crystal; symmetry; functional; remark; result
YAgTeSe; Cmm2; optB88-vdW; -; "directionally averaged hole effective mass (harmonic mean) 0.471 m0; energy of mixing ΔE_mix (reference states: YAgSe2 and YAgTe2, both in space group P-421m) 8.755 meV/atom"
Bi2CdSrCs2; P-4m2; r2SCAN; -; directionally averaged hole effective mass (harmonic mean) 0.604 m0
BiCaSbF8; Cm; TM; -; directionally averaged hole effective mass (harmonic mean) 2.146 m0
Sr2NF; R-3m; LDA; doubtful; directionally averaged hole effective mass (harmonic mean) 2.403 m0
CsRb3Sb2F10; Amm2; PBEsol; doubtful; directionally averaged hole effective mass (harmonic mean) 6.264 m0
Cs2AgAs; Cmcm; LDA; -; directionally averaged hole effective mass (harmonic mean) 1.019 m0
BiInCs2IBr5; P1; MS-B86bl; -; directionally averaged hole effective mass (harmonic mean) 0.109 m0
Ag2CaTe2; P-3m1; MS2; -; directionally averaged hole effective mass (harmonic mean) 0.260 m0